Calculated properties

Crystal & Symmetry & Case & Functional & Remark & Result \\
\hline
monoclinic HfO2 & P21/c & interstitial Rh, in its lowest form at each charge & HSE06 hybrid DFT & not checked against measurements & ΔV$_{rel}$ (q = +2, E$_{F}$ = E$_{V}$) 8.9 Å^3; ΔV$_{rel}$ (q = +2, E$_{F}$ = E$_{C}$) 9.0 Å^3 \\
α-alumina & R-3c, No. 167 & interstitial Fe, ground-state configuration in each charge state & HSE06 hybrid DFT & not checked against measurements & ΔV$_{rel}$ (q = +1, E$_{F}$ = E$_{V}$) 11.7 Å^3; ΔV$_{rel}$ (q = +1, E$_{F}$ = E$_{C}$) 19.9 Å^3 \\
monoclinic ZrO2 & P21/c & N on O's site next to Ta on Zr's site, in its lowest form at each charge & DD-r2SCAN & not checked against measurements & ΔV$_{rel}$ (q = -1, E$_{F}$ = E$_{V}$) 1.6 Å^3; ΔV$_{rel}$ (q = -1, E$_{F}$ = E$_{C}$) 1.3 Å^3 \\